Simulation summary

VTi₃Si₄ (Pmmm, #47) was studied in DFT-PBEsol, where its density of states N(E) averaged over approximately EF ± 0.2 eV equals 0.626 states/eV per atom.
GeF₂ (Pnma, #62) (+3% uniaxial strain along [010], other dimensions held) was studied in vdW-DF, where its calculated smallest valence-to-conduction band gap at the same k-point equals 4.582 eV.
Within r2SCAN+rVV10, SnMgSTe (R3m, #160) (-1.5% biaxial strain in the (0001) plane) is found to have a unit cell dimension a of 4.038 Å, a unit-cell parameter c of 21.38 Å, a mass density of 4.994 g/cm^3, a mean NN distance of 2.774 Å, a smallest first-neighbour distance of tellurium of 3.005 Å and a longest Te–X distance (X = first-shell neighbor) of 3.143 Å.
Within DFT-PBE, Al5GaP6 (P31m) (+1.6% biaxial strain in the (0001) plane) is found to have a unit cell dimension a of 6.840 Å, a unit-cell parameter c of 6.340 Å, a mass density of 2.524 g/cm^3, a mean NN distance of 2.396 Å, a smallest first-neighbour distance of phosphorus of 2.395 Å and a longest P–X distance (X = first-shell neighbor) of 2.414 Å.
YScBN₃ (C2/m, #12) was studied in DFT-PBE, where its hole effective mass (harmonic mean over directions) equals 1.216 m₀.
Within DFT-PBE, LiMgC₁₂ (P6/mmm, #191) (remark: without LO-TO splitting) is found to have a highest phonon wavenumber at q = 0 (without LO–TO splitting) of 1441 cm⁻¹.
ordered InAs₀.₅Sb₀.₅ (P3m1, #156) (at 3 GPa) was studied in PET-OMAD-S (machine-learned potential) (remark: without LO-TO splitting), where its highest phonon wavenumber at q = 0 (without LO–TO splitting) equals 215 cm⁻¹.
Within DFT-PBE, V2GaN (P63/mmc) (-2% uniaxial strain along [0001]) is found to have a density of states N(E) averaged over approximately EF ± 0.2 eV of 0.742 states/eV per atom, a strain-induced change in total energy of 2.907 meV/atom and a stress along the uniaxial loading direction (positive for tension) of -3.978 GPa.
ordered FeGe₀.₂₅Si₀.₇₅ (R3, #146) (+1% biaxial strain in the (0001) plane) was studied in DFT-PBE, where its strain-induced change in total energy equals 2.976 meV/atom and its average in-plane normal stress (+ tensile, − compressive) equals 4.070 GPa.
Pt₃NiGe₂Si₂ (Pm, #6) (-4.5% biaxial strain in the (001) plane) was studied in DFT-PBEsol, where its density of states N(E) averaged over approximately EF ± 0.2 eV equals 0.333 states/eV per atom, its strain-induced change in total energy equals 55.20 meV/atom and its average in-plane normal stress (+ tensile, − compressive) equals -12.92 GPa.
Mg₂ZrTiO₆ (I4mm, #107) was studied in MACE-MPA-0 (machine-learned potential), where its lowest optical-branch frequency at the BZ center (negative for an imaginary mode) equals -123.9 cm⁻¹.
Within PET-MAD-S 1.6 (machine-learned potential), Li₄AuF₅ (R3̄m, #166) is found to have a lowest optical-branch frequency at the BZ center (negative for an imaginary mode) of 11.72 cm⁻¹.